DFT results

r²SCAN+rVV10 run on p(2×2) buckled-dimer reconstruction of clean Si(100), gain peak (mostly the Mo-O stretch of O bonded to Mo) in the infrared difference spectrum (after less before, reacting groups only, field normal to the surface, 20 cm-1 line width) of the step MoO2Cl2 → MoO2Cl* + Cl*, supercell cross-section 1.2 nm² (remark: the product may have lower forms) finished: harmonic frequency = 1026 cm^-1
r²SCAN+rVV10 run on α-cristobalite SiO₂(101) surface with 4.9 single silanol groups per nm², band of the O-H stretch of OH bonded to Hf (the 3rd highest in wavenumber of 3 such; one mode per cell) at the reacting site before the step Hf-O-H* + SiCl4 → Hf-O-SiCl3* + HCl (earlier: HfCl4 binds at O-H and loses Cl as HCl, then H2O replaces the grafted group's Cl with OH, releasing HCl (three times)), supercell cross-section 1.6 nm² (remark: such values missed their lab check in r2SCAN+rVV10) finished: harmonic frequency = 3807 cm^-1, 0→1 transition wavenumber (Morse oscillator estimate) = 3623 cm^-1, harmonic frequency of the deuterated isotopologue (D replacing H) = 2771 cm^-1